Relaxed structures from a DFT study of the gas-phase ligand exchange HfF4 + SiH(CH3)3 → HfHF3 + SiF(CH3)3

They can include metastable forms and fragments. Learned potentials proposed many of the starting structures.

The reactants' complex (3 C, 4 F, 10 H, 1 Hf and 1 Si atoms, singlet), relaxed in ωB97X-D3(BJ):
19
pbc="F F F"
Hf 2.766 0.05 0.204
F 2.304 -1.796 -0.046
F 2.016 1.31 -1.042
F 2.836 0.64 2.024
F 4.607 0.064 -0.298
C -1.223 1.767 -0.042
H -2.208 1.81 -0.534
H -0.509 2.345 -0.648
H -1.314 2.248 0.944
Si -0.662 0.001 0.115
H 0.661 0.052 0.854
C -1.751 -1.01 1.239
H -1.347 -2.026 1.368
H -2.762 -1.098 0.81
H -1.842 -0.546 2.233
C -0.418 -0.824 -1.535
H -1.397 -0.923 -2.033
H 0.235 -0.232 -2.193
H 0.01 -1.831 -1.421
